DFT results

ωB97M-V//r2SCAN+rVV10 predicts that Mo(CO)6 adsorbed on a full inhibitor layer of bis(dimethylamino)dimethylsilane (bound by SiMe2(NMe2)2 + H* → SiC4H12N* + C2H7N; 2.1 per nm²), less one molecule per cell, on amorphous SiO2 with 4.1 OH per nm² (1.45 nm² cell) (remark: not checked against measurements; one patch of a glass that a learned potential made; the reference layer relaxed to a lower form; the slab has a lower form) has a molecular adsorption energy (negative if bound) of -0.65 eV.